First-principles data

1. aqueous-phase conversion of [ZrF(H2O)7]³⁺ to [ZrF2(H2O)6]²⁺ by coordination of F⁻ and loss of H2O: DLPNO-CCSD(T)/CBS//B3LYP-D4 plus ωB97M-V/SMD solvation with no outer waters (remark: the same calculation in ωB97M-V/SMD missed its lab check; the method's mean absolute error on like measurements is 9.5 log units) log10 of the binding constant at 25 °C 29.4
2. oxygen vacancy in amorphous gallium–zinc oxide (Ga:Zn atomic ratio 2:1), S4 (168-atom structural model): HISS (remark: a learned potential made the glass; not checked against measurements) long-range migration barrier from the deepest site (charge +2) 1.52 eV